Formula	Symmetry	Case	Theory	Result	observed
MnGaGe	P4/nmm	+2.25% [110]/[001] shear strain	DFT (PBEsol)	lowest ω$_{opt}$(Γ) (< 0 if imaginary) 100.1 cm-1	-
Bi$_{2}$Br$_{4}$ICl	Cm	-	rVV10	lowest ω$_{opt}$(Γ) (< 0 if imaginary) 33.94 cm-1	-
Heusler NbNi2Ga	Fm-3m	-	HSE12s	lowest ω$_{opt}$(Γ) (< 0 if imaginary) 146.6 cm-1	-
CoCN$_{2}$	P6$_{3}$/mmc	-	hybrid DFT (HSE06)	lowest ω$_{opt}$(Γ) (< 0 if imaginary) 77.66 cm-1	-
CsIF6	R-3	-1% biaxial strain in the (10-10) plane	DFT (PBEsol)	lowest ω$_{opt}$(Γ) (< 0 if imaginary) 26.93 cm-1; direction-averaged optical dielectric constant 2.377; mean long-wavelength refractive index 1.542	-
HfZr$_{2}$TaN$_{4}$	P3m1	-	PET-OMat-S (machine-learned potential)	lowest ω$_{opt}$(Γ) (< 0 if imaginary) 87.37 cm-1	-
AgC$_{2}$N$_{3}$	Pnma	(001) biaxial strain, ε = +1%	DFT (PBEsol)	lowest ω$_{opt}$(Γ) (< 0 if imaginary) -32.13 cm-1; direction-averaged optical dielectric constant 3.639; mean long-wavelength refractive index 1.908	-
CsZn4BiAs2	P4/mmm	pressure: 0.5 GPa	hybrid DFT (HSE06)	lowest ω$_{opt}$(Γ) (< 0 if imaginary) -40.29 cm-1	-
L12 TaRh$_{3}$	-	uniaxially strained by +2.4% along [001], zero transverse strain	DFT (PBEsol)	lowest ω$_{opt}$(Γ) (< 0 if imaginary) 113.6 cm-1	-
TaPt	Pmma	-	DFT (r2SCAN)	lowest ω$_{opt}$(Γ) (< 0 if imaginary) 56.59 cm-1	-
WSCl$_{4}$	P-1	external pressure of 1.5 GPa	r²SCAN+D3(BJ)	lowest ω$_{opt}$(Γ) (< 0 if imaginary) 54.64 cm-1	-
InGaPSb	P3m1	+2.25% shear strain between [0001] and [1-100]	DFT (PBEsol)	lowest ω$_{opt}$(Γ) (< 0 if imaginary) 42.69 cm-1	-
ZrS3	P21/m	-	HSE06+D3	lowest ω$_{opt}$(Γ) (< 0 if imaginary) 77.77 cm-1	-
InGa$_{2}$SbAs$_{2}$	Imm2	-	PET-OMAD-S (machine-learned potential)	lowest ω$_{opt}$(Γ) (< 0 if imaginary) 45.64 cm-1; orientation-averaged phonon thermal conductivity at 300 K 10.33 W/m-K; directionally averaged lattice thermal conductivity at 300 K without isotope scattering 10.41 W/m-K	-
AlSCl	R3m	-	r²SCAN+D3(BJ)	lowest ω$_{opt}$(Γ) (< 0 if imaginary) 82.60 cm-1; orientation-averaged phonon thermal conductivity at 300 K 8.497 W/m-K; lattice thermal conductivity κ$_{⊥}$ (normal to c) at 300 K 11.99 W/m-K; directionally averaged lattice thermal conductivity at 300 K without isotope scattering 8.733 W/m-K	-
SrPdH2	R-3m	-	PET-OMat-S (machine-learned potential)	lowest ω$_{opt}$(Γ) (< 0 if imaginary) 90.33 cm-1	-
Zn$_{5}$S$_{4}$Te	R3m	external pressure of 4.5 GPa	SevenNet-0+D3(BJ) (machine-learned potential)	lowest ω$_{opt}$(Γ) (< 0 if imaginary) 17.87 cm-1	-
Na$_{2}$ScO$_{6}$Br	R-3	-	MACE-MPA-0 (machine-learned potential)	lowest ω$_{opt}$(Γ) (< 0 if imaginary) 56.61 cm-1	-
L11 PtCu	-	(11-20) biaxial strain, ε = +1.5%	DFT (PBEsol)	lowest ω$_{opt}$(Γ) (< 0 if imaginary) 105.2 cm-1	-
Ba3Be2As4	C2/m	-	DFT (r2SCAN)	lowest ω$_{opt}$(Γ) (< 0 if imaginary) 61.26 cm-1	-
Li$_{2}$InAsS$_{4}$	I-42m	-	DFT (PBEsol)	lowest ω$_{opt}$(Γ) (< 0 if imaginary) 66.20 cm-1	-
In2SeS	R3m	-	rev-vdW-DF2	lowest ω$_{opt}$(Γ) (< 0 if imaginary) 41.73 cm-1	-
ZnS	P63mc	-	DFT (PBEsol)	lowest ω$_{opt}$(Γ) (< 0 if imaginary) 17.60 cm-1; direction-averaged optical dielectric constant 6.088; mean long-wavelength refractive index 2.467; linear birefringence (e-ray index minus o-ray index) 0.002	ZnS (phase not stated): electronic permittivity 5.13 (square of refractive index), refractive index 2.37 (single value); ZnS (wurtzite, P63mc): size of the birefringence 0.004 (single crystal, at 1400 nm)
GeSi$_{5}$N$_{8}$	F-43m	-0.8% [111] uniaxial strain	DFT (PBEsol)	lowest ω$_{opt}$(Γ) (< 0 if imaginary) 283.4 cm-1; orientation-averaged phonon thermal conductivity at 300 K 84.95 W/m-K; lattice thermal conductivity κ$_{⊥}$ (normal to c) at 300 K 84.27 W/m-K; lattice thermal conductivity κ$_{L}$ along c at 300 K 86.33 W/m-K; directionally averaged lattice thermal conductivity at 300 K without isotope scattering 90.83 W/m-K	-